PBEsol on HSE06 geometries gives substitutional scandium in diamond cubic silicon in No. 227 (charge 0, spin 1/2, about Cs symmetry, nucleus: Si with 4 Si at 2.32 to 2.36 Å, 2.32 Å from the atom with the most spin, mean of 2 alike) (remark: sensitive to the k-mesh; rough, as it's sensitive to the k-mesh; the isotropic part lacks core polarization) an isotropic ²⁹Si hyperfine coupling a of -0.66 MHz and an axial ²⁹Si hyperfine coupling b (A∥ = a + 2b) of -2.35 MHz.